{"formula": "GaN (gallium(III) nitride)", "case": "Zn replacing Ga neighboring a Ga-site vacancy, charge -1, spin 3/2, about C1 symmetry, nucleus: Ga with 4 N at 1.90 to 1.96 Å, 1.9 Å from the atom with the most spin", "xc": "r²SCAN on HSE06 geometries", "remark": "the isotropic part lacks core polarization; in a test radical the isotropic part was over 25% off the all-electron value", "isotropic hf interaction constant a of ⁶⁹Ga [MHz]": -37.7, "dipolar hyperfine coupling T(⁶⁹Ga) (A∥ = A_iso + 2T) [MHz]": 0.69}